Cu3Nb2O8 [P-1] (compare: mixture) was studied in LDA against the same mixture relaxed again, where its E(compound) − E(competing-phase mixture) in DFT-LDA equals 76 meV/atom. ZnMoN2 [P63mc, hexagonal] (compare: mixture) was studied in LDA against the same mixture relaxed again, where its E(compound) − E(competing-phase mixture) in DFT-LDA equals -41 meV/atom. Zr4CuP [P4/mcc] (compare: mixture) was studied in LDA against the same mixture relaxed again, where its E(compound) − E(competing-phase mixture) in DFT-LDA equals 63 meV/atom. cubic pyrochlore Cd2Nb2O7 (compare: mixture) was studied in LDA against the same mixture relaxed again, where its E(compound) − E(competing-phase mixture) in DFT-LDA equals 17 meV/atom. Ta3Cr3N [Fd-3m] (compare: mixture) was studied in LDA against the same mixture relaxed again, where its E(compound) − E(competing-phase mixture) in DFT-LDA equals -55 meV/atom. InGe6Te8 [R-3, rhombohedral] (compare: mixture) was studied in LDA against the same mixture relaxed again, where its E(compound) − E(competing-phase mixture) in DFT-LDA equals 82 meV/atom. Within LDA against the same mixture relaxed again, BaCuBi [P63/mmc, hexagonal] (compare: mixture) is found to have an E(compound) − E(competing-phase mixture) in DFT-LDA of 73 meV/atom. Within LDA against the same mixture relaxed again, ordered TiGe1.5Si0.5 [C2221, orthorhombic] (compare: mixture) is found to have an E(compound) − E(competing-phase mixture) in DFT-LDA of -26 meV/atom. HfTe3 [P21/m, monoclinic] (compare: mixture) was studied in LDA against the same mixture relaxed again, where its E(compound) − E(competing-phase mixture) in DFT-LDA equals -20 meV/atom.